DFT results

Q: What does HSE06-D3(BJ)//r²SCAN+rVV10 give for the reaction PH3(g) → PH2* + H* (dissociative adsorption) at the two atoms of one dimer (bare Si and bare Si) on clean Si(001)-2x1 with its in-plane lattice constant changed by +3.0% (periodic surface cell, 2.51 nm²) (remark: r2SCAN+rVV10 missed its lab check on barriers)?
A: The energy barrier measured from the adsorbed state is 0.71 eV, the energy of the transition state above the separated reactants is -0.68 eV and the activation energy for the back reaction is 1.79 eV.

Q: What does RPBE//r²SCAN+rVV10 give for the reaction Cl* + H* → HCl(g) (recombinative desorption) at neighbouring atoms of two dimers in one row (Si-Cl and Ge-H) on H/Si(001)-(2×1), H-covered everywhere but the reaction site (periodic surface cell, 2.36 nm²) (remark: r2SCAN+rVV10 missed its lab check on barriers; a lower path may exist; a spin crossing wasn't calculated; no saddle was found)?
A: The energy barrier is 2.40 eV.

Q: What does rev-vdW-DF2//r²SCAN+rVV10 give for the reaction O-H* + Hf(NEt2)4 → O-Hf(NEt2)3* + HNEt2 (first ligand exchange) on hydroxylated monoclinic HfO₂(-111) with 2.3 terminal and 2.3 bridging OH/nm² (periodic surface cell, 1.31 nm²) (remark: r2SCAN+rVV10 missed its lab check on barriers; crowded by its periodic images)?
A: The energy barrier measured from the adsorbed state is 0.01 eV, the energy of the transition state above the separated reactants is -1.59 eV and the ΔE‡_rev (adsorbed products) is 0.26 eV.

Q: What does ωB97M-V//r²SCAN+rVV10 give for the reaction SiH2Cl* + H* → SiH2* + HCl(g) (elimination from an adsorbed fragment; the group's Cl leaves with the other site's H, and its Si atom bonds to that site) at an atom of a step's edge and the lower terrace's nearest (Si-SiH2Cl and C-H) on stepped 4H-SiC(000-1) surface with bilayer steps, H-terminated except at the reaction site (periodic surface cell, 2.62 nm²) (remark: not checked against measurements)?
A: The energy barrier is 3.18 eV and the ΔE‡_rev (adsorbed products) is 1.68 eV.

Q: What does r²SCAN+rVV10 give for the reaction CCTBA → C12H9Co2O6* + H* (by C-H scission; CCTBA = dicobalt hexacarbonyl tert-butylacetylene) on clean Ru(0001) surface (simulation cell cross-section 1.01 nm²) (remark: this method missed its lab check on barriers; the adsorbed molecule has a nearly broken bond)?
A: The reaction barrier from the adsorbed state is 0.23 eV.

Task: estimate the HSE06-D3(BJ)//r²SCAN+rVV10 result for the reaction GaCl3(g) → GaCl2* + Cl* (dissociative adsorption) at the two atoms of one dimer (bare As and bare As) on clean β2(2×4) reconstruction of GaAs(001) (dimer in the top layer, surface cell of 2.55 nm²) (remark: r2SCAN+rVV10 missed its lab check on barriers).
Answer: energy barrier measured from the adsorbed state 2.67 eV, energy of the transition state above the separated reactants 0.81 eV and activation energy for the back reaction 1.88 eV

Q: What does HSE06-D3(BJ)//r²SCAN+rVV10 with a CCSD(T) cluster correction give for the etch step (*N)2(*NH)SnF + HF(g) + H2O(g) → (*N)2SnF2···*NH2 + H2O(g) (HF adding across the Sn-N back bond (to *NH), with H2O as the proton's relay; Sn in place of the reacting Si atom) on (0001) surface of β-Si₃N₄ terminated by NH₂ (6.0 nm⁻²) and NH (6.0 nm⁻²) (supercell cross-section 1.50 nm²) (remark: r2SCAN+rVV10 missed its lab check on barriers; a lower path may exist)?
A: The activation energy Ea with respect to the adsorbed reactant state is 1.27 eV, the ΔETS vs. isolated reactants is 0.08 eV and the ΔE‡_rev (adsorbed products → TS) is 1.55 eV.

Task: estimate the r²SCAN+rVV10 result for the reaction O-H* + InMe3 → O-InMe2* + CH4 (InMe3 = trimethylindium) on amorphous SiO2 with 4.1 OH per nm² (1.45 nm² cell) (remark: this method missed its lab check on barriers; one patch of a glass that a learned potential made; the slab has a lower form).
Answer: reaction barrier from the adsorbed state 0.23 eV and saddle-point energy relative to the isolated reactants -0.62 eV